A sulfur atom occupying an oxygen lattice site next to a carbon atom occupying an oxygen lattice site (S_O–C_O) in m-HfO2 (charge -1, spin 1/2, on the O site with 4 Hf at a mean 2.20 Å and the O site with 3 Hf at a mean 2.08 Å, about C1 symmetry, nucleus: O with 3 Hf at 2.02 to 2.18 Å, 4.25 Å from the atom with the most spin) was studied in r2SCAN on HSE06 geometries (remark: this charge is never the stable one), where its ¹⁷O NQCC equals 0.50 MHz and its integrated spin magnetization in the atom's Voronoi volume equals 0.013 electrons.
Within r2SCAN on HSE06 geometries, Sc on Hf's site next to Sr on Hf's site in HfZrO4 (Pc) (polar orthorhombic phase, Hf and Zr in alternate (001) planes, charge 0, spin 1/2, about C1 symmetry, nucleus: O with 2 Hf at 2.04 to 2.13 Å and 1 Zr at 2.16 Å, 4.56 Å from the atom with the most spin) (remark: a lower, rearranged state exists) is found to have a ¹⁷O NQCC of 1.25 MHz and an integrated spin magnetization in the atom's Voronoi volume of 0.023 electrons.
Within r2SCAN on HSE06 geometries, a nitrogen atom occupying an oxygen lattice site next to a chlorine atom occupying an oxygen lattice site (N_O–Cl_O) in β-Ga2O3 (C2/m) (charge +1, spin 1/2, on the O site with 3 Ga at a mean 1.91 Å and the O site with 3 Ga at a mean 1.87 Å, about C1 symmetry, nucleus: O with 3 Ga at 1.80 to 1.95 Å, 2.97 Å from the atom with the most spin) is found to have a ¹⁷O NQCC of 6.18 MHz and an integrated spin magnetization in the atom's Voronoi volume of 0.023 electrons.
Within r2SCAN on HSE06 geometries, a platinum atom occupying a titanium lattice site (Pt_Ti) in rutile TiO2 (charge +1, spin 1/2, about C1 symmetry, nucleus: O with 1 Pt at 1.97 Å and 2 Ti at 1.98 Å, 2.76 Å from the atom with the most spin) is found to have a ¹⁷O NQCC of -6.62 MHz and an integrated spin magnetization in the atom's Voronoi volume of 0.035 electrons.
Within r2SCAN on HSE06 geometries, Sc on Sn's site in rutile SnO2 (P42/mnm) (charge 0, spin 1/2, about Cs symmetry, nucleus: O with 2 Sn at 2.03 to 2.05 Å and 1 Sc at 2.09 Å, 2.95 Å from the atom with the most spin, mean of 2 alike) is found to have a ¹⁷O NQCC of 4.37 MHz and an integrated spin magnetization in the atom's Voronoi volume of 0.042 electrons.
A nitrogen atom occupying an oxygen lattice site next to a gallium atom occupying a zirconium lattice site (N_O–Ga_Zr) in monoclinic ZrO2 (P21/c) (charge +1, spin 1/2, on the O site with 3 Zr at a mean 2.09 Å, about C1 symmetry, nucleus: O with 3 Zr at 2.11 to 2.22 Å, 2.73 Å from the atom with the most spin) was studied in r2SCAN on HSE06 geometries (remark: this charge is never the stable one), where its ¹⁷O NQCC equals -0.30 MHz and its integrated spin magnetization in the atom's Voronoi volume equals 0.023 electrons.
Within HSE06 hybrid DFT, a gallium atom occupying a silicon lattice site next to an arsenic atom occupying a silicon lattice site (Ga_Si–As_Si) in low quartz (SiO2) (charge -1, spin 1/2, about C1 symmetry, nucleus: O with 1 Si at 1.62 Å and 1 As at 1.88 Å, 1.88 Å from the atom with the most spin) (remark: this charge is never the stable one; the sign means little, as η is near 1) is found to have a ¹⁷O NQCC of 5.24 MHz and a η of 0.99.
A cobalt atom occupying an yttrium lattice site (Co_Y) in C-type Y2O3 (charge -2, spin 1, on the Y site with 6 O at a mean 2.28 Å, about C1 symmetry, nucleus: O with 3 Y at 2.16 to 2.23 Å, 2.86 Å from the atom with the most spin) was studied in r2SCAN on HSE06 geometries, where its ¹⁷O NQCC equals -0.75 MHz and its integrated spin magnetization in the atom's Voronoi volume equals 0.017 electrons.
P on O's site in bixbyite In2O3 (Ia-3) (charge +2, spin 1/2, about C1 symmetry, nucleus: O with 4 In at 2.13 to 2.24 Å, 3.55 Å from the atom with the most spin) was studied in r2SCAN on HSE06 geometries (remark: this charge is never the stable one), where its ¹⁷O NQCC equals 1.54 MHz and its integrated spin magnetization in the atom's Voronoi volume equals 0.036 electrons.
A substitutional oxygen dopant next to a substitutional germanium dopant (O_C–Ge_C) in C (Fd-3m) (charge -1, spin 1/2, about C1 symmetry, nucleus: O with 1 C at 1.31 Å and 1 Ge at 1.71 Å, part of the defect, 1.88 Å from the atom with the most spin) was studied in PBEsol on HSE06 geometries (remark: the sign means little, as η is near 1), where its ¹⁷O NQCC equals -8.38 MHz.
An oxygen vacancy defect next to a gallium atom occupying an aluminum lattice site (Vac_O–Ga_Al) in theta-Al2O3 (charge -1, spin 1/2, on the Al site with 4 O at a mean 1.77 Å and the O site with 3 Al at a mean 1.79 Å, about C1 symmetry, nucleus: O with 3 Al at 1.75 to 1.89 Å, 1.89 Å from the atom with the most spin) was studied in r2SCAN on HSE06 geometries, where its ¹⁷O NQCC equals 2.54 MHz and its integrated spin magnetization in the atom's Voronoi volume equals 0.055 electrons.
Within r2SCAN on HSE06 geometries, an oxygen divacancy (Vac_O–Vac_O) in zircon (ZrSiO4) (charge -1, spin 1/2, about C2 symmetry, nucleus: O with 1 Si at 1.63 Å and 2 Zr at 2.14 to 2.27 Å, 4.03 Å from the atom with the most spin, mean of 2 alike) (remark: this charge is never the stable one; the sign means little, as η is near 1) is found to have a ¹⁷O NQCC of -2.51 MHz.
Within r2SCAN on HSE06 geometries, Ag on Zn's site next to Ga on Zn's site in wurtzite ZnO (P63mc) (charge +1, spin 1/2, about C1 symmetry, nucleus: O with 3 Zn at 1.93 to 1.99 Å and 1 Ag at 2.08 Å, 2.08 Å from the atom with the most spin) is found to have a ¹⁷O NQCC of -1.78 MHz and an integrated spin magnetization in the atom's Voronoi volume of 0.141 electrons.
Within r2SCAN on HSE06 geometries, a ruthenium atom occupying a germanium lattice site (Ru_Ge) in rutile GeO2 (charge +1, spin 3/2, about D2h symmetry, nucleus: O with 3 Ge at 1.88 to 1.91 Å, 3.45 Å from the atom with the most spin, mean of 4 alike) is found to have a ¹⁷O NQCC of 8.00 MHz and an integrated spin magnetization in the atom's Voronoi volume of 0.015 electrons.
A nitrogen atom occupying an oxygen lattice site next to a nitrogen atom occupying an oxygen lattice site (N_O–N_O) in MgO (charge -1, spin 1/2, about D2h symmetry, nucleus: O with 6 Mg at 2.05 to 2.16 Å, 3.02 Å from the atom with the most spin, mean of 4 alike) was studied in r2SCAN on HSE06 geometries, where its ¹⁷O NQCC equals 0.59 MHz and its integrated spin magnetization in the atom's Voronoi volume equals -0.001 electrons.
Ir on Ti's site in tetragonal SrTiO3 (I4/mcm) (charge 0, spin 1/2, about C1 symmetry, nucleus: O with 2 Ti at 1.89 to 2.03 Å and 2 Sr at 2.67 to 2.69 Å, 4.26 Å from the atom with the most spin) was studied in r2SCAN on HSE06 geometries (remark: some of the distortion may be the host's own), where its ¹⁷O NQCC equals -0.85 MHz and its integrated spin magnetization in the atom's Voronoi volume equals 0.010 electrons.